Computed values

Q: What does DFT (r2SCAN) give for a Zn atom (bonded to 4 O; 2.83 Å from the defect) at an O vacancy (charge +2; the missing O was bonded to 1 In, 1 Ga and 2 Zn; nearest metals Ga at 2.4 Å, In at 2.5 Å, Zn at 2.5 Å, Zn at 2.8 Å and Ga at 3.2 Å) in InGaZnO4 (amorphous, low density, 5.53 g/cm³) (remark: such values missed their lab check; a learned potential made the glass)?
A: The ⁶⁷Zn quadrupole coupling constant (C_Q) is -26.2 MHz and the quadrupolar asymmetry parameter η_Q is 0.23.

Q: What does HSE06 on r²SCAN geometries give for a Zn atom (bonded to 4 O; 3.59 Å from the defect) at an O vacancy holding one H (charge -1; as H on metal; the missing O was bonded to 4 Zn; nearest metals Zn at 1.8 Å, Zn at 1.9 Å, Zn at 2.2 Å, Zn at 2.8 Å and Zn at 3.4 Å) in a-InZnO (In:Zn = 1:5) (remark: such values missed their lab check; a learned potential made the glass; it may ionize in a larger cell; metals trap two of the electrons, and in HSE06 such forms are almost never as stable as charge +1)?
A: The ⁶⁷Zn quadrupole coupling constant (C_Q) is -16.2 MHz.

Task: estimate the DFT (r2SCAN) result for a Zn atom (bonded to 4 O; 3.62 Å from the defect) at interstitial H (charge +1; as a hydroxyl; nearest metals Ga at 2.4 Å, Zn at 2.6 Å, In at 2.6 Å, Ga at 3.1 Å and Ga at 3.5 Å) in amorphous mixed oxide of indium, gallium and zinc in the atomic proportions 1:1:4 (remark: such values missed their lab check; a learned potential made the glass).
Answer: ⁶⁷Zn quadrupole coupling constant (C_Q) 21.1 MHz and quadrupolar asymmetry parameter η_Q 0.70

Task: estimate the DFT (r2SCAN) result for a Zn atom (bonded to 5 O; to 4 O without the defect; 3.95 Å from the defect) at interstitial H (charge -1; as a hydroxyl; nearest metals In at 2.6 Å, In at 2.6 Å, Zn at 2.7 Å, In at 2.7 Å and In at 2.9 Å) in amorphous In-Zn oxide (In:Zn = 1:1) (remark: such values missed their lab check; a learned potential made the glass; it may ionize in a larger cell; metals trap two of the electrons, and in HSE06 such forms are almost never as stable as charge +1).
Answer: ⁶⁷Zn quadrupole coupling constant (C_Q) 10.7 MHz and quadrupolar asymmetry parameter η_Q 0.55

Q: What does HSE06 on r²SCAN geometries give for a Zn atom (with a share of the trapped electrons; neighbours O at 1.95 and 1.96 Å; H at 2.00 Å; nearest metal Zn at 2.46 Å; 1.44 Å from the defect) at an O vacancy holding one H (charge -1; as H on metal; the missing O was bonded to 4 Zn; nearest metals Zn at 1.4 Å, Zn at 1.6 Å, Zn at 1.8 Å, Zn at 2.2 Å and Zn at 3.6 Å) in a-GaZnO (Ga:Zn = 1:5) (remark: such values missed their lab check; a learned potential made the glass; metals trap two of the electrons, and in HSE06 such forms are almost never as stable as charge +1)?
A: The ⁶⁷Zn quadrupole coupling constant (C_Q) is 31.2 MHz and the quadrupolar asymmetry parameter η_Q is 0.60.

Task: estimate the HSE06 on r²SCAN geometries result for a Zn atom (bonded to 4 O; 2.78 Å from the defect) at interstitial H (charge +1; as a hydroxyl; nearest metals Ga at 2.4 Å, Zn at 2.7 Å, Zn at 2.8 Å, Zn at 2.9 Å and Ga at 3.0 Å) in amorphous In-Ga-Zn oxide (In:Ga:Zn = 3:1:1) (remark: such values missed their lab check; a learned potential made the glass).
Answer: ⁶⁷Zn quadrupole coupling constant (C_Q) -23.1 MHz

Task: estimate the DFT (r2SCAN) result for a Zn atom (neighbours O at 1.97, 1.97, 1.98 and 2.16 Å; nearest metal Ga at 2.69 Å; 2.2 Å from the defect) at an O vacancy (charge +2; the missing O was bonded to 1 Ga and 3 Zn; nearest metals Ga at 1.8 Å, Zn at 2.0 Å, Zn at 2.2 Å, Zn at 2.7 Å and In at 3.6 Å) in amorphous mixed oxide of indium, gallium and zinc in the atomic proportions 2:1:2 (remark: such values missed their lab check; a learned potential made the glass).
Answer: ⁶⁷Zn quadrupole coupling constant (C_Q) 25.8 MHz and quadrupolar asymmetry parameter η_Q 0.40

Task: estimate the DFT (r2SCAN) result for a Zn atom (bonded to 4 O; to 3 O without the defect; 3.46 Å from the defect) at interstitial H (charge -1; as H on metal; nearest metals In at 1.9 Å, In at 1.9 Å, Zn at 3.5 Å, Zn at 3.5 Å and In at 3.6 Å) in amorphous In-Ga-Zn oxide (In:Ga:Zn = 4:2:3) (remark: such values missed their lab check; a learned potential made the glass; usually not the lowest form at this charge; includes a lasting rearrangement of the glass; the sign means little, as η is near 1).
Answer: ⁶⁷Zn quadrupole coupling constant (C_Q) -32.4 MHz and quadrupolar asymmetry parameter η_Q 0.92